Task: estimate the HSE result for a free-standing 2D crystal of Sc₂Te₃.
Answer: ionisation energy 5.78 eV

Task: estimate the GGA-PBE result for a free-standing 2D crystal of In₃GaS₄ (remark: doubtful).
Answer: ionisation energy 6.40 eV

Task: estimate the GGA-PBEsol result for a free-standing 2D crystal of CaCl₂ (uniaxial strain of +3% in the sheet plane, transverse to the shortest primitive vector).
Answer: ionisation energy 8.10 eV

Q: What does GGA-PBE give for a free-standing 2D crystal of Pb₂Sn₂I₇Br (under an in-plane biaxial strain of +2%) (remark: doubtful)?
A: The ionisation energy is 6.20 eV.

Q: What does GGA-PBE give for a sheet of ZrPtS3Se (remark: doubtful)?
A: The ionisation energy is 6.17 eV.

Task: estimate the HSE06@PBE result for a free-standing 2D crystal of WSeTe.
Answer: ionisation energy 4.94 eV

Task: estimate the HSE result for a free-standing 2D crystal of WMoS₄ (under an in-plane biaxial strain of -0.75%).
Answer: ionisation energy 6.21 eV

Q: What does GGA-PBE give for a sheet of GaAsP2 (-0.75% uniaxial strain along a shortest lattice vector) (remark: doubtful)?
A: The ionisation energy is 5.44 eV.

Q: What does HSE give for a free-standing 2D crystal of Pb₂SSe (remark: doubtful)?
A: The ionisation energy is 4.51 eV.

Q: What does HSE give for a free-standing 2D crystal of TiSSe (at the lattice parameters of ZrSSe) (remark: doubtful)?
A: The ionisation energy is 6.06 eV.

Task: estimate the DFT-LDA result for a free-standing 2D crystal of SnSSe (uniaxial strain of +1.5% in the sheet plane, transverse to the shortest primitive vector).
Answer: ionisation energy 6.34 eV

Q: What does GGA-PBE give for a free-standing 2D crystal of HfSe₂ (under an in-plane biaxial strain of +1.6%)?
A: The ionisation energy is 5.91 eV.

Q: What does GGA-PBE give for a free-standing 2D crystal of GaP?
A: The ionisation energy is 5.33 eV.

Task: estimate the revTPSS result for a free-standing 2D crystal of InSbS₃.
Answer: ionisation energy 6.03 eV

Task: estimate the PBE+D3(BJ) result for a free-standing 2D crystal of Sn₃S₄Se₂.
Answer: ionisation energy 6.13 eV

Q: What does r²SCAN give for a free-standing 2D crystal of MnFeP₂Te₆?
A: The ionisation energy is 4.74 eV.